Formula & Symmetry & Functional & Result \\
\hline
CoHfNiSi₂ & I4̄m2 & PBEsol & lattice constant a 3.683 Å; cell parameter along the c axis 9.646 Å \\
Ge₄Si & C2/m & PBEsol & lattice constant a 13.21 Å; length of lattice vector b 3.990 Å; cell parameter along the c axis 9.748 Å; density 4.739 g/cm3; mean nearest-neighbour distance 2.417 Å; β (conventional cell) 119.6 ° \\